{"formula": "TiN thermal ALD with alternating TiCl4 and NH3 pulses, TiCl4 first, on TiN(100) with mixed N–Ti termination", "case": "doses: 10 Pa for 2 s then 100 Pa for 10 s, with 5 s purges", "xc": "a mean-field microkinetic model on optB88-vdW//rev-vdW-DF2 (worse than guessing on published processes)", "remark": "this model missed its lab check; the model lacks some of a nitride's states, so a lack of growth may be false; no growth of TiN; that may be false, as this functional puts deposition too far uphill", "net growth per cycle (GPC) of N at 100 °C [atoms/nm²]": 0.00, "net growth per cycle (GPC) of Ti at 100 °C [atoms/nm²]": 0.00, "net growth per cycle (GPC) of N at 200 °C [atoms/nm²]": 0.00, "net growth per cycle (GPC) of Ti at 200 °C [atoms/nm²]": 0.00, "net growth per cycle (GPC) of N at 300 °C [atoms/nm²]": 0.00, "net growth per cycle (GPC) of Ti at 300 °C [atoms/nm²]": 0.00}